crystal & symmetry & theory & result \\
\hline
VHfGe & I4/mmm, No. 139 & r²SCAN & Δa/a (%) per 1% ΔV/V 0.37; percent change in lattice parameter c per 1% change in volume 0.26 \\
1T-NbSe$_{2}$ & - & r2SCAN+rVV10 & Δa/a (%) per 1% ΔV/V 0.16; percent change in lattice parameter c per 1% change in volume 0.69 \\
Mn3B4 & Immm & r²SCAN & Δa/a (%) per 1% ΔV/V 0.27; axial strain ε$_{b}$ (%) at a volume strain of 1% 0.43; percent change in lattice parameter c per 1% change in volume 0.30 \\
Ru$_{3}$YSi$_{2}$ & P6/mmm, No. 191 & r²SCAN & Δa/a (%) per 1% ΔV/V 0.40; percent change in lattice parameter c per 1% change in volume 0.20 \\
Bi$_{3}$TeO$_{9}$B & P6$_{3}$, No. 173 & r²SCAN & Δa/a (%) per 1% ΔV/V 0.30; percent change in lattice parameter c per 1% change in volume 0.40 \\
ZnLaSbO & P4/nmm, No. 129 & r²SCAN & Δa/a (%) per 1% ΔV/V 0.24; percent change in lattice parameter c per 1% change in volume 0.53 \\
ScH$_{6}$P$_{3}$O$_{12}$ & R3c, No. 161 & r²SCAN & Δa/a (%) per 1% ΔV/V 0.42; percent change in lattice parameter c per 1% change in volume 0.16 \\
CaTi5O11 & Pnma & r²SCAN & Δa/a (%) per 1% ΔV/V 0.31; axial strain ε$_{b}$ (%) at a volume strain of 1% 0.39; percent change in lattice parameter c per 1% change in volume 0.30 \\